Calculated properties

HSE12 gives Bi at the Hf position in Zr4HfN4 (space group I4/m) (1 out of 4) an electronic density of states near the Fermi level (within about 0.4 eV) of 0.284 states/eV per atom.
PBEsol gives substitutional Nb in rhombohedral elemental bismuth (space group R-3m) (1 out of 32) an electronic density of states near the Fermi level (within about 0.4 eV) of 0.477 states/eV per atom.
rVV10 predicts that the hcp elemental tin(11-20) surface (11.8 Å thick film) (remark: doubtful: it includes the strain energy of another functional's geometry) has a surface energy γ of 0.56 J/m². In experiments on Sn (phase not stated), the mean surface energy is 0.685 J/m² (at high temperature, zero creep).
r2SCAN gives the CuRh3Fe2(10-10) surface (space group P-3m1) (10.8 Å thick film) an electronic density of states near the Fermi level (within about 0.2 eV) of 0.529 states/eV per atom, a near-E_F spin polarization of -49.52 % and a largest local magnetic moment (spin contribution) of 3.492 μ_B.
MACE-MPA-0 (machine-learned potential) predicts that AuTa4SiC2 (space group P-6m2) (remark: without LO-TO splitting) has a highest optical phonon frequency at Γ of 513 cm⁻¹.
HSE06 gives the Al2Pt3(0001) surface (space group P63/mmc) (6.5 Å thick film) a calculated E_g of 0.00 eV.
PET-OMat-S (machine-learned potential) predicts that Ni3Pt4Ta2 (space group C2/m) has a G_H of 88.07 GPa, a VRH-averaged elastic modulus E of 235.6 GPa, a ν (Hill average) of 0.337, a longitudinal sound velocity v_l (polycrystalline) of 4.604 km/s, an isotropic aggregate V_S of 2.281 km/s and a Debye temperature from elastic wave velocities of 313.5 K.
BEEF-vdW gives the RhFeTi4(101) surface (space group P4/mmm) (11.4 Å thick film) a work function φ of 3.48 eV.
HSE06 gives a neutral Ru vacancy defect (14-fold site) in Ru3NbSi2 (space group P4/mmm) (cell size N_atoms = 24) an electronic density of states near the Fermi level (within about 0.4 eV) of 0.390 states/eV per atom.
PBE0-1/3 gives Ge at the Sn position (site 2 of 3) in ordered Sn0.4Si0.6 (space group I-4m2) (1 out of 12) a calculated maximum gap around the Fermi energy of 1.622 eV and a calculated HOMO-LUMO energy gap ΔE_HL of 1.622 eV.
HSE12s predicts that Cl at the S position (site 1 of 2) in Zr6B2CS3 (space group P-1) (1 out of 9) has an electronic density of states near the Fermi level (within about 0.4 eV) of 0.268 states/eV per atom.
HSE06 gives the SnIn4Te5(100) surface (space group I4/mmm) (6.6 Å thick film) (remark: doubtful: it includes the strain energy of another functional's geometry) a surface energy γ of 0.30 J/m².
HSE06 gives ordered ScSe0.25S0.75 (space group P63/mmc) an electronic density of states near the Fermi level (within about 0.4 eV) of 0.358 states/eV per atom.
HISS predicts that the NiRb2As2(100) surface (space group Cmcm) (6.8 Å thick film) has a conduction band minimum below the vacuum level of 1.11 eV.
r2SCAN predicts that a neutral Cl vacancy defect (4-fold site) in a sheet of ZnLiCl3 (40-atom supercell, referenced to the pure elements) has a defect formation enthalpy ΔH_f of 4.01 eV.
HISS+SOC gives the Ga2CuPd3(110) surface (space group P4/mmm) (8.8 Å thick film) an electronic density of states near the Fermi level (within about 0.2 eV) of 0.282 states/eV per atom.